Computed values

r2SCAN predicts that a neutral vacancy on the Mo sublattice (VMo) (15-fold site) in monoclinic Mo10Si5P [C2] (supercell size: 32 atoms, reference: pure elements) has a formation enthalpy of 1.52 eV. PBEsol gives tetragonal La4As2SbP [P4/mmm] a mixing energy relative to La2AsSb and La2AsP in the P4/mmm structure of 25.39 meV/atom. HSE06 predicts that hexagonal La6AlSb2 [P-62m] has a computed band gap E_g of 0.00 eV. PBEsol predicts that Sc2ZrNiCu2Al3 [Amm2] has a density of states N(E) averaged over approximately E_F ± 0.4 eV of 0.581 states/eV per atom. AM05 gives a neutral Cu-on-W antisite (CuW) (12-fold site) in orthorhombic W2RuCuAl4 [Pmm2] (32 atoms/cell) a density of states N(E) averaged over approximately E_F ± 0.4 eV of 0.511 states/eV per atom. PET-OMat-S (machine-learned potential) predicts that the (11-20) surface of Ti4SnPN2 [P-6m2] (4.7 Å film) has a surface energy of 1.67 J m-2. r2SCAN gives a Nb dopant on a Hf site (NbHf) (site 2 of 3) in trigonal Hf3Ti3C2N4 [P3m1] (sublattice concentration 1/12) a density of states N(E) averaged over approximately E_F ± 0.4 eV of 0.304 states/eV per atom. LDA predicts that the tetragonal La2SbTe3(100) surface [P4/nmm] (8.8-Å-thick slab) has a computed band gap E_g of 0.20 eV. r2SCAN gives LaBi3 [I4/mmm] a cell parameter a of 4.722 Å, a lattice parameter c of 11.40 Å, a density ρ of 10.01 g/cm^3, an average nearest-neighbour interatomic distance of 3.339 Å and a smallest interatomic separation of 3.339 Å. rMS-RPBEl predicts that a Ti dopant on a vanadium site (Ti_V) (8-fold site) in tetragonal V5B2C [I4/mcm] (5% Ti substitution) has a density of states N(E) averaged over approximately E_F ± 0.4 eV of 0.498 states/eV per atom. r²SCAN+rVV10 gives V substituting for Pt in ZrPtS3Te [P3m1] (1 in 4) a total spin moment m_s of the cell of 0.965 Bohr magnetons and a largest on-site spin moment of 1.341 Bohr magnetons. WC predicts that orthorhombic Mo5RuPtAl [Pmm2] has a density of states N(E) averaged over approximately E_F ± 0.4 eV of 0.625 states/eV per atom. MACE-MPA-0 (machine-learned potential) predicts that orthorhombic MnFe2Co8Ni [Cmm2] has an arithmetic mean of the Voigt and Reuss shear moduli of 79.95 GPa, a polycrystalline Young's modulus (Hill) of 204.1 GPa, a VRH Poisson's ratio of 0.276, a polycrystalline longitudinal sound velocity of 5.503 km/s, an isotropic aggregate V_S of 3.059 km/s and a θ_D from elastic constants of 452.2 K. MACE-MPA-0 (machine-learned potential) predicts that Ag8Ga3 [C2/m] has a volume per atom of 17.6 A^3/atom. r2SCAN predicts that monoclinic Cu5Pt3Ni6 [Cm] has a computed band gap E_g of 0.00 eV. HSE06 predicts that Heusler ZrAu2In [Fm-3m] has a density of states N(E) averaged over approximately E_F ± 0.4 eV of 0.274 states/eV per atom.